Computed values

crystal	space group	system	functional	remark	result	measured
Pb<sub>2</sub>Si<sub>5</sub>Ge<sub>3</sub>O<sub>18</sub>	Pm	-	HSE	doubtful: it includes the strain energy of another functional's geometry	energy of mixing from PbSi4O9 and PbGe4O9 in the P-6c2 structure 17.91 meV/atom	-
Ti<sub>4</sub>ZnN<sub>3</sub>	P6<sub>3</sub>/mmc	Bi<sub>Ti</sub> center (6-fold site), 3.12% Bi substitution	GGA-PBEsol	-	density of states within about 0.4 eV of the Fermi level 0.474 states/eV per atom	-
La2PtPd2	Immm	(001) surface, 8.0 Å film	HSE	doubtful: it includes the strain energy of another functional's geometry	surface energy 1.35 J/m2	-
V<sub>2</sub>Pt<sub>3</sub>S<sub>3</sub>Se<sub>7</sub>	-	v<sub>Se</sub><sup>×</sup> center (site 6 of 7) in a sheet, cell size N<sub>atoms</sub> = 30	GGA-PBEsol	doubtful: it relaxed to a cell whose proportions differ from the given one's by over 8%	computed gap between filled and empty levels 0.186 eV	-
Ti2RhC	R-3m	(11-20) surface, 7.4 Å film	AM05	-	work function 3.03 eV	-
CrRuIrGa	F-43m	(110) face, 6.3 Å slab	BEEF-vdW	not the ground state	density of states within about 0.2 eV of the Fermi level 1.082 states/eV per atom; spin polarisation near the Fermi level 38.01 %; largest spin moment on one atom 2.457 μB	-
ZrCoPt2	I4/mmm	(100) surface, 7.8 Å film	r²SCAN	-	net magnetic moment 0.36 μB/atom	-
Nb4SnC2S	P-6m2	(11-20) surface, 4.9 Å film	r²SCAN	-	work function 3.79 eV	-
BaMg<sub>11</sub>Zn	C2/m	-	r²SCAN	-	lattice constant a 5.833 Å; lattice constant b 14.72 Å; lattice constant c 7.896 Å	-
Al<sub>2</sub>OSe<sub>2</sub>	Imm2	-	DD-r2SCANH	-	computed band gap 5.08 eV	-
In<sub>4</sub>AlP<sub>2</sub>As<sub>3</sub>	Cm	(010) face, 6.3 Å slab	r²SCAN	-	electron affinity 4.51 eV	-
LiBeN	P21/c	(001) surface, 4.7 Å film	HISS	-	ionization energy 5.95 eV	-
TiMoCu	P4/nmm	(100) face, 4.7 Å slab	PBEsol+DMFT	-	largest lasting moment of a d shell in the paramagnet 0.334 μB; largest instantaneous moment of a d shell 1.784 μB; mass enhancement of the quasiparticles 1.216	-
SnGe<sub>7</sub>S<sub>2</sub>Se<sub>4</sub>Te<sub>2</sub>	I4mm	-	PET-OMat-S (machine-learned potential)	-	formation energy -0.19 eV/atom	-
Ba<sub>2</sub>V<sub>3</sub>O<sub>9</sub>	P2<sub>1</sub>	Sr<sub>Ba</sub> center (10-fold site), 1/4 substitution	HSE	doubtful: it includes the strain energy of another functional's geometry	substitution energy 0.17 eV	-
Hf<sub>4</sub>ZrRh	P4/mmm	(110) face, 9.1 Å slab	rMS-RPBEl	-	density of states within about 0.2 eV of the Fermi level 1.051 states/eV per atom	-
Pd<sub>5</sub>CdP	P4/mmm	Pd<sub>Cd</sub><sup>×</sup> center, 28-atom supercell, referenced to the pure elements	HSE	doubtful: it includes the strain energy of another functional's geometry	formation energy 1.69 eV	-
monoclinic ZnWO<sub>4</sub>	-	Si<sub>Zn</sub> center, 1/4 substitution	PBEsol0	-	computed widest gap near the Fermi level 2.817 eV; computed gap between filled and empty levels 1.985 eV; net spin moment of the cell 2 μB; largest spin moment on one atom 0.464 μB	-
In<sub>2</sub>CrMnO<sub>6</sub>	P1	V<sub>O</sub><sup>×</sup> center (site 2 of 6), cell size N<sub>atoms</sub> = 30	r2SCAN+rVV10	-	net spin moment of the cell 21 μB; largest spin moment on one atom 3.852 μB	-
Ti<sub>4</sub>AlSiC<sub>2</sub>	P-6m2	-	WC	-	density of states within about 0.4 eV of the Fermi level 0.397 states/eV per atom	-
AlN	-	Br<sub>N</sub> center, 1/36 substitution	r2SCAN+D3(BJ)-ATM	-	computed widest gap near the Fermi level 4.379 eV; computed gap between filled and empty levels 0.017 eV	undoped AlN (hexagonal, P63mc): band gap = 6.28 eV (0 K)
Li<sub>7</sub>TaO<sub>6</sub>	R3	-	SOGGA11-X	-	computed widest gap near the Fermi level 8.286 eV; computed gap between filled and empty levels 8.286 eV	-
ScCu<sub>4</sub>Ga<sub>3</sub>O<sub>8</sub>	P2/m	Si<sub>Ga</sub> center (site 3 of 3), 1/6 substitution	r2SCAN+D3(BJ)-ATM	-	substitution energy 0.38 eV	-
LT-TiPtGe	-	Mo<sub>Ti</sub> center, 1/8 substitution	optB88-vdW	doubtful: the moment doesn't fit the electron count, so bands are partly filled on this k-mesh	net spin moment of the cell 1.78 μB; largest spin moment on one atom 1.153 μB	-
Y<sub>5</sub>PtTe<sub>4</sub>	I4/mmm	(110) face, 8.9 Å slab	BEEF-vdW	-	density of states within about 0.2 eV of the Fermi level 0.739 states/eV per atom	-
Zr4AuN3	P63/mmc	neutral Au vacancy, 48-atom cell	r2SCAN+SOC	-	density of states within about 0.4 eV of the Fermi level 0.399 states/eV per atom	-
CsRbInBiI<sub>6</sub>	R3	-	DFT-LDA	-	mean electron effective mass 0.16 m_e	-
IrCo<sub>4</sub>Ni<sub>3</sub>	P3m1	-	r²SCAN	-	density of states within about 0.2 eV of the Fermi level 0.957 states/eV per atom; spin polarisation near the Fermi level -59.73 %; shear modulus (Hill average) 106.2 GPa; Young's modulus (Hill average) 275.5 GPa; elastic constant C11 405.9 GPa; elastic constant C12 172.8 GPa	-
Sr2Cu3Al6	P-62m	(10-10) surface, 13.4 Å film	rev-vdW-DF2	-	work function 3.21 eV	-
ScAlN<sub>2</sub>	P4/nmm	-	HSE	-	computed band gap 1.29 eV	-
Ca3La2	R-3m	neutral La-on-Ca antisite (next to 12 Ca), 35-atom cell, Ca-rich	OFR2	doubtful: it includes the strain energy of another functional's geometry	formation energy 0.37 eV	-
ZrCoSi	Pnma	(100) surface, 6.4 Å film	r2SCAN+rVV10	-	work function 4.70 eV	-